indium chromium sulfide (InCrS3) (space group Cmc21), nanosheet, 2L / HSE06 / magnetic moment 0.60 μB per atom
Pd-Al compound Pd5Al3 (space group P63/mcm), neutral Al_i defect, supercell size: 32 atoms / MS2 (remark: doubtful: the average over energy may be far from the value at the Fermi level itself, and can even change the other way) / density of states within about 0.4 eV of the Fermi level 0.291 states/eV per atom
gold copper fluoride (AuCuF6) (space group R-3), (11-20) face, d_slab = 10.6 Å / GGA-PBEsol / work function 8.66 eV
ordered BaMg0.5Zn0.5Ge (space group C2/m) / rev-vdW-DF2 / density of states within about 0.4 eV of the Fermi level 0.362 states/eV per atom
(100) CsClF2 surface (space group C2/m), d_slab = 12.5 Å / TASK / ionization energy 7.24 eV
Hf-Zr-Ga-Bi compound Hf3Zr3GaBi2 (space group P-62m), neutral Hf_Zr defect, supercell size: 27 atoms / r²SCAN / mean outward shift of the defect site's first shell of neighbours -0.005 Å / largest shift of a host atom 0.011 Å
Mo-Al compound MoAl5 (space group R-3c), In_Mo defect, site fraction 1/8 / OFR2 (remark: doubtful: it includes the strain energy of another functional's geometry) / substitution energy 3.70 eV
lithium lanthanum arsenide (Li3LaAs2), (10-10)-cut slab, slab thickness of about 11 Å / HSE06 / ionization energy 4.15 eV